Calculated properties

VO2(IO3) in Pc; HSE06; calculated minimum direct band gap: 3.73 eV